Calculations on Zr5Sn3S (space group P63/mcm) with DFT (r2SCAN) yield a 4d orbital population per Zr atom (occupied states) of 3.1, a Zr 4d-band center vs. E_F (occupied states) of -2.18 eV, a 5s orbital population per Sn atom (occupied states) of 1.3, a Sn 5s-band center vs. E_F (occupied states) of -8.03 eV, a 5p orbital population per Sn atom (occupied states) of 3.0 and a Sn 5p-band center vs. E_F (occupied states) of -2.81 eV.
With DFT (r2SCAN), we obtain for K2InCl5·H2O (space group Pnma) a 3p orbital population per K atom (occupied states) of 6.0, an occupied K 3p band center relative to the valence band maximum of -11.35 eV, a 5s orbital population per In atom (occupied states) of 0.8, an occupied In 5s band center relative to the valence band maximum of -5.82 eV, a 5p orbital population per In atom (occupied states) of 0.8 and an occupied In 5p band center relative to the valence band maximum of -2.36 eV.
Calculations on Ba2Au4SnSb3 (space group P-4m2) with r2SCAN+rVV10 yield a 5p orbital population per Ba atom (occupied states) of 6.0, a Ba 5p-band center vs. E_F (occupied states) of -13.83 eV, a 5d orbital population per Au atom (occupied states) of 9.7, an Au 5d-band center vs. E_F (occupied states) of -4.93 eV, a 5s orbital population per Sn atom (occupied states) of 1.7 and a Sn 5s-band center vs. E_F (occupied states) of -7.12 eV.
With DFT (r2SCAN), we obtain for weberite-type Ag2MgInF7 a 2p orbital population per F atom (occupied states) of 5.7 and an occupied F 2p band center relative to the valence band maximum of -3.98 eV.
Calculations on Sr3AgSn2 (space group Pnma) with DFT (r2SCAN) yield a 4d orbital population per Ag atom (occupied states) of 9.9, an Ag 4d-band center vs. E_F (occupied states) of -4.75 eV, a 5s orbital population per Sn atom (occupied states) of 1.7, a Sn 5s-band center vs. E_F (occupied states) of -6.71 eV, a 5p orbital population per Sn atom (occupied states) of 4.0 and a Sn 5p-band center vs. E_F (occupied states) of -1.05 eV.
With DFT (r2SCAN), we obtain for KCd2Zn2As2P (space group R-3m) a 3p orbital population per K atom (occupied states) of 6.0, an occupied K 3p band center relative to the valence band maximum of -14.82 eV, a 4d orbital population per Cd atom (occupied states) of 10, an occupied Cd 4d band center relative to the valence band maximum of -8.90 eV, a 3d orbital population per Zn atom (occupied states) of 10 and an occupied Zn 3d band center relative to the valence band maximum of -7.30 eV.
Calculations on Mn5Rh6As (space group Immm) with DFT (r2SCAN) yield a 3d orbital population per Mn atom (occupied states) of 5.5, a Mn 3d-band center vs. E_F (occupied states) of -2.61 eV, a 4d orbital population per Rh atom (occupied states) of 8.4, a Rh 4d-band center vs. E_F (occupied states) of -2.60 eV, a 4s orbital population per As atom (occupied states) of 1.6 and an As 4s-band center vs. E_F (occupied states) of -12.41 eV.
Calculations on Na4(AsO4)(OH) (space group Pnma) with DFT (r2SCAN) yield a 1s orbital population per H atom (occupied states) of 0.3, an occupied H 1s band center relative to the valence band maximum of -4.17 eV, a 4s orbital population per As atom (occupied states) of 0.5, an occupied As 4s band center relative to the valence band maximum of -7.37 eV, a 4p orbital population per As atom (occupied states) of 1.2 and an occupied As 4p band center relative to the valence band maximum of -3.88 eV.